Simulation summary

Task: estimate the rev-vdW-DF2 result for the reaction Mo(PhEt)* → Mo* + PhEt* on Mo(321) (PhEt: ethylbenzene) (remark: this method missed its lab check; the barrier may be too low, as DFT didn't follow the whole path).
Answer: intrinsic activation energy of the surface step, from the adsorbed reactant 0.87 eV

Task: estimate the optB88-vdW//rev-vdW-DF2 result for the reaction Ru(cymene)(tmm)* → Ru(CH2C(CH)CH2)(cymene)* + H* on Ru(0001) precovered with 10.1 H per nm² (1.59 nm² cell, cymene: p-cymene, tmm: trimethylenemethane) (remark: the same calculation in rev-vdW-DF2 missed its lab check on clean surfaces' barriers; the search may have missed a lower arrangement of the layer).
Answer: intrinsic activation energy of the surface step, from the adsorbed reactant 0.22 eV

Q: What does rev-vdW-DF2 give for H elimination from cyclo[CH2CH2CH2CHCH2CH2CHCH]* on Rh(111) to give cod* + H* (cod: 1,5-cyclooctadiene) (remark: this method missed its lab check)?
A: The intrinsic activation energy of the surface step, from the adsorbed reactant is 0.46 eV.

Q: What does optB88-vdW//rev-vdW-DF2 give for CH3N(CH2)NH2(ads) → CH2N(CH2)NH2(ads) + H(ads) on the Ir(111) surface (remark: the same calculation in rev-vdW-DF2 missed its lab check)?
A: The intrinsic activation energy of the surface step, from the adsorbed reactant is 0.80 eV.